Calculated properties

## Au2InSn3 in P-6m2
AM05 results
density of states within about 0.4 eV of the Fermi level: 0.453 states/eV per atom

## Ti6CN5 in P-3m1, B_N center (site 3 of 3), 1 in 20
DFT (PBEsol) results
density of states within about 0.4 eV of the Fermi level: 0.370 states/eV per atom

## Rh2AgGa2 in P4/mbm
HSEsol results
density of states within about 0.4 eV of the Fermi level: 0.302 states/eV per atom

## BaHf3N4 in P63/mmc
hybrid DFT (HSE06) results
density of states within about 0.4 eV of the Fermi level: 0.226 states/eV per atom

## Y5PdCu4 in P4/mmm, Vac_Y^{0} center (site 3 of 3), 40-atom cell
hybrid DFT (HSE06) results
density of states within about 0.4 eV of the Fermi level: 0.552 states/eV per atom

## Ca4AlSn3 in C2/c, Na_Ca center, 1 in 16
DFT (LDA) results
remark: doubtful
density of states within about 0.4 eV of the Fermi level: 0.323 states/eV per atom

## Ce2Fe12P7 in P-6
DFT (r2SCAN) results
density of states within about 0.4 eV of the Fermi level: 0.707 states/eV per atom

## Y2IrNiAl in Imm2, Vac_Ni^{0} center, 30-atom cell
hybrid DFT (HSE06) results
density of states within about 0.4 eV of the Fermi level: 0.551 states/eV per atom

## SrNi2Ga2 in Cmme, Co_Ni center (5-fold site), 1 in 12
hybrid DFT (HSE06) results
density of states within about 0.4 eV of the Fermi level: 0.453 states/eV per atom

## Sc4PtIn3 in P4/mmm, Vac_Sc^{0} center (12-fold site), 32-atom cell
DFT (PBEsol) results
density of states within about 0.4 eV of the Fermi level: 0.805 states/eV per atom

## Sc2LiAlGa in Pmc2_1
GAM results
remark: doubtful: it relaxed to a cell whose proportions differ from the given one's by over 8%
density of states within about 0.4 eV of the Fermi level: 0.752 states/eV per atom
energy of mixing from Sc2LiGa2 and Sc2LiAl2 in the P4/mbm structure: 2.517 meV/atom

## LaYMg5Cd in P4/mmm
r²SCAN+D3(BJ) results
density of states within about 0.4 eV of the Fermi level: 0.409 states/eV per atom
energy of mixing from LaYCd6 and LaYMg6 in the P4/mmm structure: 9.155 meV/atom

## Hf3Mn2Ag in P4/mmm
DFT (PBEsol) results
density of states within about 0.4 eV of the Fermi level: 0.864 states/eV per atom

## ordered ScTe0.5Se0.5 in R-3m, Se_i^{0} center, 28-atom cell
DFT (r2SCAN) results
density of states within about 0.4 eV of the Fermi level: 0.551 states/eV per atom

## La2PdCu3Zn4 in P-4m2, Au_Cu center (5-fold site), 1 in 12
SG4 results
density of states within about 0.4 eV of the Fermi level: 0.673 states/eV per atom

## Ta5AlSi2 in I4/mcm, Ge_Si center, 6.25% Ge
hybrid DFT (HSE06) results
density of states within about 0.4 eV of the Fermi level: 0.197 states/eV per atom